Q: What does HSE give for Sn3Ge6SeS5Te3 (space group P31m, trigonal) (remark: doubtful: it includes the strain energy of another functional's geometry)?
A: The ΔE_mix vs. P3m1 SnGe2Se2Te and P3m1 SnGe2S2Te is -1.516 meV per atom.